rev-vdW-DF2 run on NbV3S12 (P1) finished: average nearest-neighbor distance around V (CN = 8) = 2.471 Å
r2SCAN meta-GGA run on Ta5V4Mo (Cm) finished: average nearest-neighbor distance around V (CN = 8) = 2.726 Å, average nearest-neighbor distance around Ta (CN = 8) = 2.763 Å